Computed values

Q: What does r2SCAN meta-GGA give for a neutral Mg vacancy in monoclinic BiMg₂Na₃O₆ (C2/m) (36-atom supercell, elemental reference states)?
A: The formation energy is 9.32 eV.

Task: estimate the SevenNet-l3i5 (machine-learned potential) result for a neutral Zr vacancy (next to 3 Si and 4 Zn) in Zr2ZnSi (Amm2) (28-atom cell, from the pure elements).
Answer: formation energy 2.78 eV